DFT results

Formula	Case	Method	Remark	Energy as two hydroxyls less that as the whole molecule [eV]
one added water molecule (whole or as two hydroxyls) in amorphous In-Ga oxide (In:Ga = 2:1)	at a site beside a void where it rests at charge 0 as two hydroxyls, with O bonded to Ga at 2.05 Å, In at 2.15 Å, In at 2.35 Å, and O bonded to Ga at 2.10 Å, In at 2.13 Å, In at 2.23 Å	HISS	a learned potential made the glass; not checked against measurements, and a related check on crystals missed; one site in one model	-0.86
incorporated water (one molecule, as H2O or two hydroxyls) in amorphous In-Ga-Zn-O with [In]:[Ga]:[Zn] = 1:4:1	mean of void-adjacent sites	HISS	a learned potential made the glass; not checked against measurements, and a related check on crystals missed	-0.33